Computed values

Cs3RbAu2P2 (Pm) was studied in PBEsol+D3(BJ), where its volume equals 30 Å³ per atom. MgZr₂C (R3̄m) was studied in GGA-PBEsol, where its density of states within about 0.2 eV of the Fermi level equals 0.393 states/eV per atom, its mean Fermi velocity equals 3.558 10⁵ m/s, its shear modulus (Hill average) equals 60.58 GPa, its Young's modulus (Hill average) equals 149.0 GPa, its elastic constant C11 equals 237.7 GPa and its elastic constant C12 equals 44.20 GPa. SnPtSe4 (Imma) was studied in r2SCAN meta-GGA, where its electron effective mass equals 0.36 electron masses. ordered W₀.₂₅Mo₀.₇₅S₂ (P6̄m2) was studied in r2SCAN meta-GGA (remark: doubtful), where its electron effective mass equals 0.64 electron masses. Within HSE03, CuAu5Ga2 (I4/mmm) (remark: doubtful: the cell and its end members may not have kept one structure) is found to have an energy of mixing from Cu3Ga and Au3Ga in the Pm-3m structure of -18.99 meV/atom. Within revM06, Tl2SeBr6 (I4/m) (remark: doubtful: the step to a band edge, which was taken from another method's bands, may not hold here) is found to have a theoretical band gap of 3.7 eV. Within DFT-LDA, IrSF (P3m1) (remark: without LO-TO splitting) is found to have a highest zone-center phonon of 480 cm⁻¹. CoAu₅ (Cmmm) was studied in PBEsol+SOC (remark: not the ground state), where its magnetic moment equals 0.3 μB per atom.